Computed values

[Fe(CH₂N₄)(OH)(H₂O)₄]²⁺ in aqueous solution, octahedral, sextet, ligand bound by 1 ring N, protonated at ring N; ligand, in any protonation state: tetrazolate
functional: ωB97M-V/SMD//B3LYP-D4 with 12 explicit outer waters
total intrinsic atomic orbital charge on the outer waters: 0.61 e

zinc-blende GaP [F-43m], Mg on Ga's site next to interstitial H, in its lowest form at each charge
functional: HSE06 hybrid DFT
remark: the pair may not be bound; not checked against measurements
change in formation energy at a hydrostatic volume change of -1.5% (charge -2, Fermi level at the valence band top): 77 meV
change in formation energy at a hydrostatic volume change of +1.5% (charge -2, Fermi level at the valence band top): -82 meV
change in formation energy at -2% biaxial strain in the (001) plane in the most favourable orientation (charge -2, Fermi level at the valence band top): -70 meV
change in formation energy at +2% biaxial strain in the (001) plane in the most favourable orientation (charge -2, Fermi level at the valence band top): -413 meV
change in formation energy at -1% strain under uniaxial stress along [110] in the most favourable orientation (charge -2, Fermi level at the valence band top): -119 meV
change in formation energy at +1% strain under uniaxial stress along [110] in the most favourable orientation (charge -2, Fermi level at the valence band top): -115 meV

HfO₂ (amorphous) on WSe₂ (monolayer), mean line of the regular O atoms inside the amorphous HfO2 in a stack
functional: PBEsol on HSE06+D3(BJ) geometries
remark: one small model of the interface
standard deviation over atoms of the initial-state O 1s shift: 0.26 eV

substitutional Si on the Se site in freestanding 1T-PtSe₂ monolayer
functional: dielectric-dependent range-separated hybrid r2SCAN
most stable charge with Fermi level in mid gap: 0.00 e
highest stable charge: 1 e
lowest stable charge: -1 e

α-Al₂O₃ (0001) (hydroxylated, bridging OH: 15.3 nm⁻²), Ti atom (in C9H21O3Ti; bonded to 3 O, and to 3 O of the surface) of the adsorbed product of the step O-H* + Ti(OiPr)4 → O-Ti(OiPr)3* + iPrOH, coverage 0.73 per nm²
functional: r2SCAN on r2SCAN+rVV10 geometries
remark: the product may have lower forms
Bader charge of Ti (ground state): 2.31 e
Bader charge of Ti (with the core hole, counting its charge): 2.08 e
adsorbate's gain of Bader electrons with the core hole (which overstates the charge transfer): 0.46

the reaction Ti(CH3CH(CH3)OH)(CH3CH(CH3)O)N* → Ti(CH3CH(CH3)O)N* + CH3CH(CH3)OH* on N/Ti-terminated TiN(100)
functional: harmonic transition-state theory on r2SCAN+rVV10//rev-vdW-DF2
remark: the same calculation in rev-vdW-DF2 missed its lab check on barriers; a lower minimum than the products' lies just after the saddle
log10 of the backward rate constant in s⁻¹ (300 °C, per site at unit coverages): 12.7

the reaction CCHCCHC* → CCHC* + CHC* on Ni(111)
functional: r2SCAN+rVV10//rev-vdW-DF2
remark: the same calculation in rev-vdW-DF2 missed its lab check
activation barrier from the adsorbed reactant: 1.54 eV

GaAs [F-43m], S_As at the perfect screw dislocation, Burgers vector 1/2⟨110⟩, line along ⟨110⟩, core structure: glide set, reconstructed with a double period, one defect per 16.0 Å of line
functional: HSE06 on r2SCAN geometries
remark: the same calculation in r2SCAN missed its lab check in Si
binding energy to the dislocation (positive if they attract, Fermi level at mid-gap, charge -1 at the core and +1 in the bulk): 0.63 eV
binding energy to the dislocation (positive if they attract, charge +1): 0.57 eV

P21/c monoclinic phase of ZrO₂ with Ge dopants occupying 6.25% of cation sites, clamped to the polar phase's (111) plane at 0% biaxial strain, in its own lowest orientation, one quasi-random Zr30Ge2O64 cell
functional: r2SCAN meta-GGA
remark: not checked against measurements; the monoclinic phase is strongly distorted
mean static permittivity (at fixed strain): 28.3
static permittivity normal to the film (at fixed strain, with its long axis at about 55° to the film's normal, its twofold axis at about 55° to the film's normal and the normal within its acute angle): 23.4
mean optical permittivity: 4.82
lowest principal static permittivity (at fixed strain): 18.6
middle principal static permittivity (at fixed strain): 26.4
highest principal static permittivity (at fixed strain): 39.9

the gas-phase ion-pair formation e⁻ + Pd(CO)4 → Pd(CO)3⁻ + CO⁺ + e⁻
functional: PBE0-D3(BJ)//ωB97X-D3(BJ)
remark: not checked against measurements
thermochemical threshold energy at 0 K: 13.48 eV

bare monoclinic HfO2(-111), recoil ejection of Hf from the surface, kick along the outward normal to the Hf atom, which has 6 Hf-O bonds to the surface and lies 0.91 Å below the highest atom, 1.31 nm² cell at 0 K, one trajectory after a recoil of 17.38 eV
functional: r2SCAN molecular dynamics
force pulling the Hf back (at 13.65 fs): 6.12 eV/Å
force pulling the Hf back (at 25.26 fs): 6.51 eV/Å
force pulling the Hf back (at 41.1 fs): 5.87 eV/Å
force pulling the Hf back (at 58.99 fs): 5.46 eV/Å
force pulling the Hf back (at 78.66 fs): 3.90 eV/Å
force pulling the Hf back (at 108.3 fs): 4.36 eV/Å

Ru(OH)₄ → Ru(OH)₃ + OH (gas phase)
functional: PBE0-D3(BJ)//ωB97X-D3(BJ)
remark: not checked against measurements
bond dissociation energy at 0 K: 2.78 eV

diamond-cubic Ge, O–C defect pair (Oᵢ–C_Ge), in its lowest form at each charge
functional: r2SCAN meta-GGA
lowest principal value of the elastic dipole (positive if it expands the crystal) (charge 0): -10.1 eV
middle principal value of the elastic dipole (positive if it expands the crystal) (charge 0): -9.6 eV
highest principal value of the elastic dipole (positive if it expands the crystal) (charge 0): 0.8 eV

N_O defect in a-In-Ga-Zn-O with a cation ratio of In:Ga:Zn = 1:4:1, charge +1, as N bonded to an O, with O bonded to Ga at 1.89 Å, Zn at 1.98 Å, and N bonded to Ga at 1.97 Å, Ga at 2.17 Å, In at 2.27 Å
functional: r2SCAN meta-GGA
remark: a learned potential made the glass
O-N bond length: 1.536 Å
highest harmonic wavenumber of the defect's atoms, with the host held: 731 cm-1
Bader charge of that O: -0.91 e
Bader charge of that N: -0.88 e

vitreous In₂O₃, reaction In-O + HF → In-F + H-O of one molecule with one In-O bond, at one 2.14 Å bond picked as typical, with the attacked In bonded to 6 O, and the leaving O to 3 In at angles of 100° and 118° to the bond
functional: r2SCAN on r2SCAN+rVV10 geometries
remark: the same calculation in r2SCAN+rVV10 missed its lab check on reaction energies; a learned potential made the glass; other bonds change too; the search is unsure in glasses with a metal; the molecule falls apart with no barrier; the attacked bond doesn't fully break
reaction energy (from the free gas and the empty glass, negative if favourable): 0.14 eV

SiCl on Co/Si-terminated CoSi(100) in the presence of preadsorbed silicon (16.2 × 10¹⁴ atoms/cm²), 1.17 nm² cell
functional: r2SCAN+rVV10//rev-vdW-DF2
remark: the same calculation in rev-vdW-DF2 missed its lab check on clean surfaces; the surface itself rearranges; the layer rearranges into a lower form than its reference; an adsorbed state may be short-lived; the layer is metastable; the slab's lower magnetic state isn't used
formation energy (against SiH4(g), HCl(g) and H2(g)): -2.01 eV
change in adsorption energy from the clean surface (positive if weaker): -0.50 eV

reaction Ir(hfac)(CO)2* + O* → Ir(hfac)(CO)* + CO2* on Ir(111), hfac: hexafluoroacetylacetonate
functional: optB88-vdW//rev-vdW-DF2
remark: the same calculation in rev-vdW-DF2 missed its lab check
activation barrier from the separately adsorbed reactants: 1.52 eV

removal of one iodine atom from an isolated SiFClI molecule to leave SiFCl
functional: r2SCAN-D4//ωB97X-D3(BJ)
remark: not checked against measurements
bond dissociation energy at 0 K: 1.63 eV

zinc-blende SiGe [F-43m], N migration by the interstitial mechanism, an ordered alloy, path: the lowest for long-range travel, charge -1
functional: DFT (PBEsol)
remark: not checked against measurements
lowest principal value of the saddle's elastic dipole less the ground state's orientation average (positive if it expands the crystal): -12.8 eV
middle principal value of the saddle's elastic dipole less the ground state's orientation average (positive if it expands the crystal): 0.6 eV
highest principal value of the saddle's elastic dipole less the ground state's orientation average (positive if it expands the crystal): 10.9 eV

dissociative electron ionisation of isolated MoO₂(OH) (products: MoO₂, OH⁺, 2 e⁻)
functional: PBE0-D3(BJ)//ωB97X-D3(BJ)
remark: not checked against measurements
thermochemical threshold energy at 0 K: 17.72 eV

one Sr atom on free-standing monolayer h-BN with a single B vacancy, where it lands, in a periodic sheet of 71 atoms
functional: r2SCAN+rVV10
highest filled level relative to the vacuum (on the atom's side): -4.12 eV
lowest empty level relative to the vacuum (on the atom's side): -3.56 eV

Al(C2H5)(EtCp) adsorbed on Al/Co-terminated CoAl(110)
functional: RPBE//rev-vdW-DF2
remark: the same calculation in rev-vdW-DF2 missed its lab check; the program warned about an electronic state
formation energy (against Al(s), CH4(g) and H2(g)): 8.50 eV

gas-phase dissociative electron attachment e⁻ + As(NMe2) → As⁻ + NMe2
functional: PBE0-D3(BJ)//ωB97X-D3(BJ)
remark: not checked against measurements; a ground state's spin is unsure
thermochemical threshold energy at 0 K: 1.41 eV

an isolated pair of neutral Cr and Lu atoms, lowest electronic state found, spin-unrestricted
functional: scalar-relativistic r2SCAN
net number of unpaired spins (0.3 Å apart): 1
net number of unpaired spins (0.35 Å apart): 1
net number of unpaired spins (0.4 Å apart): 1
net number of unpaired spins (0.45 Å apart): 1
net number of unpaired spins (0.5 Å apart): 1
net number of unpaired spins (0.6 Å apart): 1